Simulation summary

transition-state theory on HSE06-D3(BJ)//r²SCAN+rVV10 gives the reaction AsH3 → AsH2* + H* on clean Si(100)-p(2×2) with buckled dimers (10 Pa gas pressure, 1.18 nm² cell) (remark: r2SCAN+rVV10 missed its lab check on sticking probabilities; a lower path may exist) a Arrhenius activation energy of the reaction from the adsorbed state (250 °C) of 0.23 eV, a log10 of the rate constant of the reaction from the adsorbed state in s⁻¹ (250 °C) of 10.2, a log10 of the reverse rate constant in s⁻¹ (250 °C) of -1.4 and a log10 of the reaction probability per collision (250 °C) of 0.0.